First-principles data

| crystal | case | method | remark | transition level above valence band of amorphous Si3N4 (0/-1) [eV] |
|---|---|---|---|---|
| vacant N site near the interface of SiO2 on Si3N4 | within a-Si3N4, 4.6 Å beyond interface 1, first shell of 3 Si | HISS | one site in one model; the same calculation in HSE06 missed its lab check | 3.66 |